First-principles data

(001)-oriented Ge3 O8 Re1 surface (Pmn2₁) by r²SCAN (remark: perhaps lowered by a distortion) -> surface energy 1.3 J/m2